First-principles data

At the r²SCAN+rVV10 level, a free-standing (011) film of 8 cation layers cut from monoclinic (P21/c) Hf0.5Zr0.5O2 (Hf and Zr in alternate planes, with 1 × (O replaced by NH) on each face per 38 Å² cell) (remark: not checked against measurements; sensitive to the arrangement of H) shows a relaxation of the metal-layer spacing d_1,2 compared with the bulk crystal (first layer on the side with the higher vacuum energy level) of -15.5 %, a relaxation of the metal-layer spacing d_2,3 compared with the bulk crystal (first layer on the side with the higher vacuum energy level) of 5.1 %, a relaxation of the metal-layer spacing d_3,4 compared with the bulk crystal (first layer on the side with the higher vacuum energy level) of -2.6 %, a relaxation of the metal-layer spacing d_4,5 compared with the bulk crystal (first layer on the side with the higher vacuum energy level) of 1.2 %, a relaxation of the metal-layer spacing d_5,6 compared with the bulk crystal (first layer on the side with the higher vacuum energy level) of -2.7 % and a relaxation of the metal-layer spacing d_6,7 compared with the bulk crystal (first layer on the side with the higher vacuum energy level) of 4.4 %.
According to r²SCAN+rVV10, an isolated slab with 8 metal-atom layers built from bulk ferroelectric Pca21 HfO$_2$ in the (011) orientation (polar axis ∥ c, biaxial strain ε = +1.5%, 1 × (OH⁻ on the +P face, H⁺ on the −P face) added per 38 Å² surface cell) (remark: not checked against measurements) has a cation layer 1–2 spacing change vs. bulk (layer 1 at the positive polar face) of -23.0 %, a cation layer 2–3 spacing change vs. bulk (layer 1 at the positive polar face) of 11.5 %, a cation layer 3–4 spacing change vs. bulk (layer 1 at the positive polar face) of -3.6 %, a cation layer 4–5 spacing change vs. bulk (layer 1 at the positive polar face) of 3.0 %, a cation layer 5–6 spacing change vs. bulk (layer 1 at the positive polar face) of -2.9 % and a cation layer 6–7 spacing change vs. bulk (layer 1 at the positive polar face) of 5.7 %.